First-principles data

According to WC, ZrSc2Cd in P4/mmm, No. 123 (+2.25% biaxial strain in the (001) plane) has a density of states N(E) averaged over approximately EF ± 0.2 eV of 1.032 states/eV per atom and a mean magnitude of the group velocity on the Fermi surface of 2.353 10⁵ m/s.